* orthorhombic HfSnO<sub>4</sub> (Cmmm, #65): PBEsol (remark: doubtful: it includes the strain energy of another functional's geometry) energy relative to the P-4m2 phase -67.32 meV per atom
* CdZnO2 (P3m1): MACE-MPA-0 (machine-learned potential) energy relative to the P-4m2 phase 19.34 meV per atom
* CdZnSe2 (R3m): Stillinger-Weber (force field) energy relative to the P-4m2 phase 5.67 meV per atom
* ScTaO4 (C2/c): PBEsol (remark: doubtful: it includes the strain energy of another functional's geometry) energy relative to the P-4m2 phase -74.25 meV per atom